With OFR2, we obtain for MoSn2S4Se2 [C2/m] a density of states within about 0.2 eV of the Fermi level of 0.289 states/eV per atom, a spin polarisation near the Fermi level of 44.83 % and a largest spin moment on one atom of 1.437 μB. Calculations on Cr2C [I4/mcm] (on the lattice of Cr2B) with WC yield a density of states within about 0.2 eV of the Fermi level of 0.891 states/eV per atom. With LDA (VWN), we obtain for B19 TiAu [Pmma] (under 10 GPa) a density of states within about 0.2 eV of the Fermi level of 1.226 states/eV per atom and a mean Fermi velocity of 2.697 10⁵ m/s. With HSE06, we obtain for Ta4Pd [I4/m] a density of states within about 0.2 eV of the Fermi level of 0.664 states/eV per atom. With r2SCAN, we obtain for Ti2Te3 [R-3] (biaxially strained by +3% in the (10-10) plane) a density of states within about 0.2 eV of the Fermi level of 0.748 states/eV per atom, an energy relative to the unstrained cell of 14.82 meV/atom and a mean in-plane stress, positive in tension of 2.944 GPa. With r²SCAN+rVV10, we obtain for ScHfAu4Si2 [Amm2] a density of states within about 0.2 eV of the Fermi level of 0.264 states/eV per atom. With HSE06, we obtain for WCu8 [I4/mmm] (constrained to the WNi8 lattice) a density of states within about 0.2 eV of the Fermi level of 0.369 states/eV per atom. Calculations on Fe2Pt [C2/m] (under 9 GPa) with MGGAC yield a density of states within about 0.2 eV of the Fermi level of 0.619 states/eV per atom, a spin polarisation near the Fermi level of -57.89 % and a largest spin moment on one atom of 3.055 μB. Calculations on TiAuAg [I4mm] with LDA yield a density of states within about 0.2 eV of the Fermi level of 0.753 states/eV per atom, a mean Fermi velocity of 1.432 10⁵ m/s and a largest spin moment on one atom of 0.000 μB. With HSE06, we obtain for C15 PuPt2 (remark: doubtful: the average over energy may be far from the value at the Fermi level itself, and can even change the other way) a density of states within about 0.2 eV of the Fermi level of 0.778 states/eV per atom. Calculations on RhNi2Cu2Al5 [P4mm] (+0.5% biaxial strain in the (001) plane) with AM05 yield a density of states within about 0.2 eV of the Fermi level of 0.357 states/eV per atom. Calculations on Zr2Ta2C3 [C2/m] with r²SCAN+rVV10 yield a density of states within about 0.2 eV of the Fermi level of 0.296 states/eV per atom. With PBEsol, we obtain for Nb4MgC2As [P-6m2] (constrained to the Nb4ZnC2As lattice) a density of states within about 0.2 eV of the Fermi level of 0.317 states/eV per atom. With HSE06, we obtain for cubic titanium trialuminide (-1% [110] uniaxial strain) a density of states within about 0.2 eV of the Fermi level of 0.452 states/eV per atom, a mean Fermi velocity of 6.376 10⁵ m/s, an energy relative to the unstrained cell of 0.682 meV/atom and a uniaxial stress, positive in tension of -1.919 GPa. With r2SCAN, we obtain for L12 Ag3In ([111] axis strained by +3.6%, remaining dimensions unchanged) a density of states within about 0.2 eV of the Fermi level of 0.294 states/eV per atom, a mean Fermi velocity of 12.68 10⁵ m/s, an energy relative to the unstrained cell of 9.507 meV/atom and a uniaxial stress, positive in tension of 4.204 GPa. Calculations on NbRh [P2/m] with PBEsol yield a density of states within about 0.2 eV of the Fermi level of 1.002 states/eV per atom. With r2SCAN, we obtain for Cu2SiSe4 [I-42m] (+1.6% biaxial strain in the (110) plane) a density of states within about 0.2 eV of the Fermi level of 0.810 states/eV per atom, an energy relative to the unstrained cell of 2.126 meV/atom and a mean in-plane stress, positive in tension of 1.070 GPa. With r2SCAN, we obtain for HfTiF6 [Fm-3m] a density of states within about 0.2 eV of the Fermi level of 0.777 states/eV per atom, a spin polarisation near the Fermi level of 100 % and a largest spin moment on one atom of 1.626 μB. With r2SCAN, we obtain for IrNi2Cu2 [Imm2] a density of states within about 0.2 eV of the Fermi level of 0.825 states/eV per atom, a spin polarisation near the Fermi level of -37.53 % and a largest spin moment on one atom of 0.793 μB. Calculations on Fe3Co4Pd [Pm] (biaxially strained by +1.5% in the (001) plane) with LDA yield a density of states within about 0.2 eV of the Fermi level of 0.981 states/eV per atom, a spin polarisation near the Fermi level of -59.28 % and a largest spin moment on one atom of 2.590 μB. With PBEsol, we obtain for EuZnSbF [P4/nmm] a density of states within about 0.2 eV of the Fermi level of 2.167 states/eV per atom, a spin polarisation near the Fermi level of 98.73 % and a largest spin moment on one atom of 6.614 μB. Calculations on CaCdGa3 [I-4m2] with PBEsol yield a density of states within about 0.2 eV of the Fermi level of 0.211 states/eV per atom, a shear modulus (Hill average) of 32.72 GPa, a Young's modulus (Hill average) of 82.57 GPa, an elastic constant C11 of 90.86 GPa, an elastic constant C12 of 39.37 GPa and an elastic constant C13 of 33.39 GPa. With PBEsol, we obtain for Co5CuAl4 [P4/mmm] (at 2.5 GPa) a density of states within about 0.2 eV of the Fermi level of 0.672 states/eV per atom, a spin polarisation near the Fermi level of -35.92 % and a largest spin moment on one atom of 0.362 μB. Calculations on Fe2PdAlC [P4/mmm] with r2SCAN yield a density of states within about 0.2 eV of the Fermi level of 0.494 states/eV per atom, a spin polarisation near the Fermi level of -35.65 % and a largest spin moment on one atom of 2.243 μB. Calculations on La3Pb4 [Immm] with SOGGA yield a density of states within about 0.2 eV of the Fermi level of 0.681 states/eV per atom. With r2SCAN, we obtain for VRh [P4/mmm] a density of states within about 0.2 eV of the Fermi level of 1.046 states/eV per atom, a mean Fermi velocity of 4.511 10⁵ m/s, a shear modulus (Hill average) of 98.12 GPa, a Young's modulus (Hill average) of 260.8 GPa, an elastic constant C11 of 435.7 GPa and an elastic constant C12 of 127.7 GPa. Calculations on Sn3Si2 [R-3m] (+1% biaxial strain in the (0001) plane) with vdW-DF-C09 yield a density of states within about 0.2 eV of the Fermi level of 0.044 states/eV per atom, an energy relative to the unstrained cell of 2.071 meV/atom and a mean in-plane stress, positive in tension of 1.168 GPa. Calculations on NbMo2Se2Te4 [P3m1] with optPBE-vdW yield a density of states within about 0.2 eV of the Fermi level of 0.586 states/eV per atom. Calculations on LuCu2Si [Cmcm] with vdW-DF-C09 yield a density of states within about 0.2 eV of the Fermi level of 0.411 states/eV per atom. With WC, we obtain for tantalum phosphide [Cmcm] (biaxially strained by +2% in the (001) plane) a density of states within about 0.2 eV of the Fermi level of 0.402 states/eV per atom and a mean Fermi velocity of 5.149 10⁵ m/s. Calculations on IrSnTe4 [P2/m] with rVV10 yield a density of states within about 0.2 eV of the Fermi level of 0.410 states/eV per atom. Calculations on Lu4FeZn3 [P4/mmm] with PBEsol yield a density of states within about 0.2 eV of the Fermi level of 0.763 states/eV per atom, a shear modulus (Hill average) of 38.45 GPa, a Young's modulus (Hill average) of 99.81 GPa, an elastic constant C11 of 123.6 GPa, an elastic constant C12 of 60.61 GPa and an elastic constant C13 of 67.65 GPa.